Relaxed structures from a DFT study of B on Si's site next to N on O's site in Si2N2O (Cmc21)

They can include metastable forms, forms that only their symmetry keeps from distorting, and reference structures, such as a clean host or a free molecule. Many lattices were held, and may come from another functional. Learned potentials proposed many of the starting structures, and made any amorphous part.

A supercell with the defect (1 B, 33 N, 15 O and 31 Si atoms, charge +2), relaxed in r2SCAN:
80
Lattice="8.8847 5.501 0 4.4423 -8.2515 4.8559 4.4423 2.7505 -9.7118" pbc="T T T"
N 10.808 4.823 -8.849
Si 7.318 -0.838 -7.259
Si 5.987 1.915 -7.292
Si 11.702 1.976 -7.256
Si 10.409 4.703 -7.171
O 4.429 1.561 -7.006
O 8.866 4.279 -6.973
N 6.956 0.685 -6.558
N 15.239 3.409 -6.572
N 10.799 0.712 -6.533
N 6.356 3.425 -6.545
N 11.395 3.477 -6.486
N 10.782 6.232 -6.497
Si 5.989 -1.95 -4.898
Si 11.789 -1.927 -4.875
Si 7.336 0.814 -4.89
Si 10.469 0.842 -4.855
Si 16.184 0.819 -4.857
Si 6.012 3.557 -4.873
Si 11.763 3.62 -4.827
Si 10.459 6.372 -4.819
O 8.861 -4.311 -4.622
O 13.361 -1.633 -4.61
O 8.894 1.147 -4.573
O 13.335 3.945 -4.585
N 7.003 -0.745 -4.216
N 6.356 -3.442 -4.11
N 11.392 -3.433 -4.109
N 10.898 -0.663 -4.124
N 15.849 -0.695 -4.091
N 6.366 2.027 -4.123
N 11.401 2.089 -4.112
N 10.819 4.85 -4.087
Si 7.466 -0.984 -2.61
Si 10.547 -0.882 -2.473
Si 5.953 1.94 -2.475
Si 11.786 1.972 -2.464
Si 6.023 -3.558 -2.426
Si 11.758 -3.613 -2.44
Si 16.195 -0.812 -2.407
Si 10.434 4.697 -2.423
O 8.995 -1.296 -2.291
O 4.441 1.523 -2.134
O 13.338 1.644 -2.129
O 8.875 4.348 -2.143
N 7.143 0.639 -1.901
N 6.964 -4.783 -1.67
N 11.459 -2.089 -1.678
N 6.43 -2.007 -1.702
N 1.923 0.701 -1.672
N 10.887 0.662 -1.711
N 6.417 3.364 -1.654
N 11.358 3.44 -1.686
N 7.76 0.656 -0.781
Si 10.905 0.713 -0.059
Si 7.333 -4.632 0.006
Si 11.801 -2.01 -0.006
Si 2.841 -1.882 -0.028
Si 6.004 -1.866 -0.026
Si 1.545 0.847 -0.003
Si 6.046 3.568 0.02
O 4.418 -1.62 0.194
O 8.905 -4.337 0.281
O 13.324 -1.566 0.312
B 6.867 0.881 0.371
N 6.437 -3.347 0.745
N 1.902 -0.681 0.744
N 10.841 -0.738 0.734
N 6.951 -6.14 0.768
N 11.41 -3.488 0.757
N 6.721 -0.498 0.816
N 11.347 2.079 0.757
Si 7.307 -6.322 2.438
Si 6.03 -3.554 2.413
Si 11.753 -3.607 2.44
Si 10.424 -0.859 2.419
O 8.835 -1.144 2.536
O 4.451 -3.927 2.611
N 6.974 -4.793 3.166
N 11.325 -2.104 3.185

A supercell with the defect (1 B, 33 N, 15 O and 31 Si atoms, charge +2), relaxed in HSE06:
80
Lattice="8.8847 5.501 0 4.4423 -8.2515 4.8559 4.4423 2.7505 -9.7118" pbc="T T T"
N 10.826 4.823 -8.843
Si 7.321 -0.835 -7.255
Si 5.99 1.917 -7.292
Si 11.697 1.978 -7.257
Si 10.412 4.703 -7.17
O 4.429 1.578 -7.021
O 8.865 4.3 -6.988
N 6.946 0.683 -6.554
N 15.251 3.407 -6.569
N 10.814 0.707 -6.525
N 6.366 3.421 -6.542
N 11.381 3.472 -6.479
N 10.795 6.227 -6.492
Si 5.991 -1.953 -4.899
Si 11.786 -1.93 -4.873
Si 7.334 0.814 -4.89
Si 10.472 0.839 -4.853
Si 16.181 0.815 -4.856
Si 6.011 3.556 -4.875
Si 11.76 3.617 -4.825
Si 10.461 6.368 -4.818
O 8.86 -4.336 -4.628
O 13.361 -1.659 -4.618
O 8.894 1.128 -4.581
O 13.335 3.924 -4.595
N 6.992 -0.741 -4.216
N 6.37 -3.437 -4.104
N 11.377 -3.429 -4.105
N 10.914 -0.658 -4.117
N 15.835 -0.693 -4.087
N 6.376 2.032 -4.122
N 11.388 2.092 -4.105
N 10.831 4.853 -4.081
Si 7.464 -0.988 -2.617
Si 10.552 -0.877 -2.47
Si 5.944 1.951 -2.483
Si 11.785 1.975 -2.462
Si 6.027 -3.554 -2.424
Si 11.754 -3.61 -2.44
Si 16.192 -0.811 -2.405
Si 10.433 4.697 -2.421
O 8.995 -1.27 -2.303
O 8.872 4.362 -2.157
O 4.434 1.538 -2.149
O 13.339 1.663 -2.141
N 7.121 0.637 -1.905
N 6.952 -4.787 -1.666
N 11.444 -2.094 -1.671
N 6.443 -2.011 -1.698
N 1.929 0.697 -1.667
N 10.904 0.66 -1.702
N 6.423 3.361 -1.65
N 11.346 3.436 -1.68
N 7.727 0.646 -0.801
Si 10.939 0.712 -0.053
Si 7.327 -4.634 0.008
Si 11.798 -2.015 -0.003
Si 2.847 -1.882 -0.027
Si 6.013 -1.863 -0.022
Si 1.546 0.842 -0.001
Si 6.047 3.562 0.023
O 4.424 -1.63 0.174
O 8.901 -4.357 0.272
O 13.324 -1.587 0.3
B 6.865 0.875 0.377
N 1.917 -0.679 0.748
N 10.857 -0.734 0.74
N 6.934 -6.135 0.773
N 11.394 -3.485 0.763
N 6.445 -3.343 0.75
N 6.717 -0.498 0.824
N 11.354 2.082 0.761
Si 7.297 -6.319 2.439
Si 6.034 -3.55 2.416
Si 11.748 -3.606 2.441
Si 10.425 -0.856 2.42
O 8.836 -1.121 2.527
O 4.454 -3.91 2.61
N 6.963 -4.797 3.171
N 11.313 -2.108 3.19

A supercell with the defect (1 B, 33 N, 15 O and 31 Si atoms, charge +2), relaxed in PBEsol:
80
Lattice="8.8847 5.501 0 4.4423 -8.2515 4.8559 4.4423 2.7505 -9.7118" pbc="T T T"
N 10.809 4.828 -8.855
Si 7.31 -0.847 -7.268
Si 5.981 1.911 -7.293
Si 11.7 1.969 -7.258
Si 10.407 4.7 -7.172
O 4.429 1.525 -6.981
O 8.87 4.237 -6.959
N 6.974 0.688 -6.569
N 6.341 3.429 -6.551
N 15.209 3.411 -6.582
N 10.767 0.716 -6.545
N 11.419 3.483 -6.496
N 10.76 6.241 -6.505
Si 5.979 -1.944 -4.899
Si 11.798 -1.922 -4.88
Si 7.343 0.819 -4.895
Si 10.462 0.848 -4.858
Si 16.191 0.83 -4.859
Si 6.015 3.562 -4.872
Si 11.768 3.629 -4.828
Si 10.45 6.384 -4.819
O 8.862 -4.264 -4.605
O 13.367 -1.6 -4.59
O 13.335 3.987 -4.555
O 8.893 1.181 -4.545
N 7.024 -0.75 -4.231
N 11.412 -3.434 -4.118
N 10.882 -0.666 -4.137
N 15.873 -0.692 -4.097
N 6.356 2.021 -4.128
N 11.422 2.085 -4.124
N 15.22 2.058 -4.115
N 10.795 4.849 -4.099
Si 7.474 -0.993 -2.617
Si 10.543 -0.892 -2.481
Si 5.959 1.926 -2.471
Si 11.79 1.963 -2.467
Si 6.018 -3.56 -2.425
Si 11.768 -3.618 -2.443
Si 16.201 -0.814 -2.406
Si 10.43 4.694 -2.426
O 8.997 -1.347 -2.268
O 4.447 1.489 -2.11
O 13.337 1.606 -2.102
O 8.879 4.315 -2.113
N 7.172 0.636 -1.902
N 6.987 -4.774 -1.677
N 11.487 -2.084 -1.688
N 6.41 -1.998 -1.71
N 1.911 0.706 -1.681
N 10.857 0.664 -1.73
N 6.41 3.365 -1.66
N 11.375 3.442 -1.697
N 7.79 0.661 -0.776
Si 10.842 0.717 -0.07
Si 7.346 -4.624 0.005
Si 11.807 -1.997 -0.006
Si 2.835 -1.88 -0.029
Si 5.997 -1.86 -0.029
Si 1.541 0.856 -0.007
Si 6.05 3.578 0.018
O 4.412 -1.602 0.226
O 8.914 -4.303 0.309
O 13.321 -1.518 0.341
B 6.885 0.89 0.365
N 11.436 -3.49 0.75
N 6.43 -3.345 0.737
N 1.88 -0.68 0.735
N 10.804 -0.746 0.722
N 11.322 2.081 0.749
N 6.973 -6.141 0.759
N 6.736 -0.491 0.805
Si 7.319 -6.326 2.435
Si 6.02 -3.562 2.406
Si 11.761 -3.612 2.439
Si 10.412 -0.869 2.416
O 4.443 -3.969 2.606
O 8.827 -1.195 2.557
N 6.991 -4.789 3.155
N 11.34 -2.101 3.178

A supercell with the defect (1 B, 33 N, 15 O and 31 Si atoms, charge +2), relaxed in RPBE:
80
Lattice="8.8847 5.501 0 4.4423 -8.2515 4.8559 4.4423 2.7505 -9.7118" pbc="T T T"
N 10.787 4.828 -8.864
Si 7.304 -0.856 -7.271
Si 5.975 1.904 -7.293
Si 11.707 1.959 -7.257
Si 10.406 4.69 -7.173
O 4.429 1.476 -6.965
O 8.876 4.187 -6.944
N 6.996 0.692 -6.576
N 10.738 0.719 -6.554
N 6.32 3.434 -6.559
N 15.176 3.417 -6.587
N 11.452 3.489 -6.506
N 10.737 6.245 -6.514
Si 5.973 -1.932 -4.895
Si 11.804 -1.912 -4.882
Si 7.349 0.829 -4.895
Si 16.199 0.842 -4.86
Si 10.456 0.857 -4.859
Si 6.012 3.573 -4.871
Si 11.777 3.638 -4.828
Si 10.445 6.392 -4.821
O 8.865 -4.208 -4.593
O 13.367 -1.538 -4.578
O 8.893 1.235 -4.53
O 13.337 4.04 -4.532
N 7.05 -0.752 -4.234
N 11.443 -3.44 -4.126
N 10.849 -0.674 -4.146
N 15.901 -0.693 -4.106
N 6.332 2.018 -4.134
N 11.451 2.079 -4.135
N 15.195 2.054 -4.122
N 10.77 4.843 -4.109
Si 7.48 -1.001 -2.61
Si 10.535 -0.905 -2.482
Si 5.959 1.918 -2.468
Si 11.797 1.951 -2.468
Si 6.012 -3.57 -2.425
Si 11.779 -3.628 -2.443
Si 16.208 -0.823 -2.407
Si 10.426 4.684 -2.429
O 8.996 -1.403 -2.246
O 4.454 1.446 -2.093
O 13.337 1.556 -2.085
O 8.882 4.265 -2.098
N 7.204 0.643 -1.899
N 7.012 -4.771 -1.686
N 11.516 -2.08 -1.697
N 6.385 -1.993 -1.717
N 1.891 0.709 -1.69
N 10.827 0.667 -1.741
N 6.387 3.373 -1.667
N 11.4 3.445 -1.707
N 7.832 0.683 -0.767
Si 10.808 0.719 -0.077
Si 7.354 -4.616 0.004
Si 11.814 -1.984 -0.007
Si 2.829 -1.875 -0.03
Si 5.985 -1.855 -0.03
Si 1.537 0.867 -0.009
Si 6.044 3.592 0.017
O 4.403 -1.563 0.248
O 8.917 -4.25 0.322
O 13.321 -1.468 0.355
B 6.893 0.897 0.362
N 7.003 -6.149 0.75
N 11.464 -3.492 0.741
N 6.406 -3.352 0.729
N 1.852 -0.682 0.727
N 10.772 -0.749 0.712
N 11.311 2.078 0.742
N 6.759 -0.493 0.796
Si 7.329 -6.335 2.434
Si 6.008 -3.572 2.404
Si 11.77 -3.617 2.437
Si 10.404 -0.877 2.416
O 4.434 -4.017 2.609
O 8.825 -1.254 2.575
N 7.01 -4.787 3.147
N 11.368 -2.093 3.169
